Compound & Space group & System & Theory & Calculated bandgap energy [eV] & experimental value \\
\hline
monoclinic AuSn$_2$ & No. 15 & - & PBEsol & 0.00 & AuSn2 (Pbca): band gap 0 eV (a metal, no gap) \\
cubic Mn$_2$CoAl & No. 216 & under +4.5% shear between [110] and [001] & HSE06 & 0.00 & - \\
tetragonal AlHf$_4$N$_4$ & No. 87 & 4 GPa & HSEsol+SOC & 0.00 & - \\
rhombohedral InGa$_3$PAs$_3$ & No. 160 & uniaxial strain ε = +1% along [1$\bar{1}$00] & HSE06 & 0.82 & - \\